Simulation summary

Sn₂Ge₂SSeTe₂ (#6), 4/4 SL by rev-vdW-DF2 -> mean distance from Ge to its 3 nearest neighbours 2.689 Å, mean distance from Sn to its 3 nearest neighbours 2.856 Å